Simulation summary

Rb2AgAsF6 (Fm-3m), on the lattice of Rb2NaAsF6 / r²SCAN / mean nearest-neighbour distance: 2.252 Å / ⟨d_NN⟩ (Ag site, 6-fold coordination): 2.297 Å
BaCaOSe (#186), fixed BaCaOS cell / r²SCAN / mean nearest-neighbour distance: 2.402 Å / ⟨d_NN⟩ (Se site, 3-fold coordination): 2.767 Å
Heusler Co2MnSn, uniaxial [110] strain of +3%, laterally clamped / r²SCAN / mean nearest-neighbour distance: 2.574 Å / shortest Co nearest-neighbour distance: 2.572 Å / largest Co–ligand distance in the first coordination shell: 2.634 Å
NiCu2In (P4/mmm), on the lattice of NiCu2Al / r²SCAN / mean nearest-neighbour distance: 2.503 Å / ⟨d_NN⟩ (In site, 12-fold coordination): 2.544 Å
SnV6W (#200), fixed V6WGe cell / r²SCAN / mean nearest-neighbour distance: 2.387 Å / ⟨d_NN⟩ (Sn site, 12-fold coordination): 2.699 Å
ordered Bi2Te1.5S1.5 (#31), applied [010]–[100] shear of +0.75% / r²SCAN+D3(BJ) / mean nearest-neighbour distance: 2.757 Å / shortest Te nearest-neighbour distance: 2.895 Å / largest Te–ligand distance in the first coordination shell: 3.359 Å
Mg3Cu2Zn (Cmmm), on the lattice of Mg3Au2Zn / r²SCAN / mean nearest-neighbour distance: 2.801 Å / ⟨d_NN⟩ (Cu site, 14-fold coordination): 3.011 Å
Ca4IrLa4Ru (#139), (001)-plane biaxial strain: +1%, cell clamped out of plane / r²SCAN / mean nearest-neighbour distance: 3.052 Å / shortest Ru nearest-neighbour distance: 2.772 Å / largest Ru–ligand distance in the first coordination shell: 2.983 Å
Ti2Se (P63/mmc), on the lattice of Hf2Se / r²SCAN / mean nearest-neighbour distance: 2.756 Å / ⟨d_NN⟩ (Ti site, 6-fold coordination): 2.892 Å
CN4Si2 (#41), (001)-plane biaxial strain: +1%, cell clamped out of plane / r²SCAN / mean nearest-neighbour distance: 1.498 Å / shortest Si nearest-neighbour distance: 1.703 Å / largest Si–ligand distance in the first coordination shell: 1.740 Å
S8SnTi2Zr (#10), (001)-plane biaxial strain: +1.5%, cell clamped out of plane / r²SCAN+D3(BJ) / mean nearest-neighbour distance: 2.503 Å / shortest Zr nearest-neighbour distance: 2.545 Å / largest Zr–ligand distance in the first coordination shell: 2.590 Å
AgLa2Pt (#123), fixed Y2PtAg cell / r²SCAN / mean nearest-neighbour distance: 3.049 Å / ⟨d_NN⟩ (La site, 14-fold coordination): 3.281 Å